First-principles data

We ran DFT-r2SCAN on K2AcNp3O12 in R-3m and found that its μ0M is 0.075 T and its spin polarisation at the Fermi level is 100 %.
When Na2CaVCl6 in R3 is calculated with r²SCAN+U, the μ0M is 0.14 T.
We ran DFT-r2SCAN on Mn2Pd9Sn in P4/mmm and found that its μ0M is 0.61 T and its spin polarisation at the Fermi level is -28 %.
We ran r²SCAN+rVV10 on MgPu2I6 in C2/m and found that its μ0M is 0.41 T.